WC run on CaHOF in R3m, +1.6% biaxial strain in the (0001) plane, other dimensions held finished: energy relative to the unstrained cell = 2.835 meV/atom, mean in-plane stress, positive in tension = 2.152 GPa
PET-OMat-S (machine-learned potential) run on MgZnS2 in I-42d, +1% uniaxial strain along [110] finished: energy relative to the unstrained cell = 0.437 meV/atom, uniaxial stress, positive in tension = 0.656 GPa
PET-OMat-S (machine-learned potential) run on chalcopyrite BeSiN2, +0.75% biaxial strain in the (100) plane finished: energy relative to the unstrained cell = 1.199 meV/atom, mean in-plane stress, positive in tension = 3.006 GPa
DFT-r2SCAN run on Cs2LiAlCl6 in Fm-3m, +2.25% biaxial strain in the (111) plane, other dimensions held finished: energy relative to the unstrained cell = 4.706 meV/atom, mean in-plane stress, positive in tension = 1.220 GPa